Simulation summary

| formula | symmetry | method | enthalpy of formation [eV/atom] |
|---|---|---|---|
| EuGa$_3$La$_2$ | P4/mmm, tetragonal | PBEsol | -0.54 |